At the r2SCAN+rVV10 level, chlorine-modified α-Al2O3(1-102) (4.1 O/nm² of the bare surface replaced, each by 2 Cl) (surface unit cell of 1.22 nm²) (remark: a rebuilt layer, which a real surface needn't reach) shows a number of back bonds broken in the simulation cell of 12.
At the r2SCAN+rVV10 level, initially bare ZrN(100), after adsorbing 7.2 F per nm² (0.84 nm² cell) shows a number of back bonds broken in the simulation cell of 0.
According to r2SCAN+rVV10, hydroxylated, reconstructed tetragonal SrTiO3(001) with a SrO termination, twofold Sr-bridging OH and lattice OH, after adsorbing 1.7 HF per nm² (surface unit cell of 1.21 nm²) has a number of back bonds broken in the simulation cell of 0.
According to r2SCAN+rVV10, initially clean InP(110) after adsorption of 10.9 Cl atoms per nm² (surface unit cell of 1.47 nm²) (remark: a rebuilt layer, which a real surface needn't reach) has a number of back bonds broken in the simulation cell of 17.